formula & space group & functional & zero-point renormalization of the band gap at fixed lattice parameters (r2SCAN phonons) [meV] & fixed-cell band-gap renormalisation at room temperature using r2SCAN phonons [meV] \\
\hline
Bi1 O6 Sc1 Sr2 & P21/c & r2SCAN's harmonic phonons & -570 & -688 \\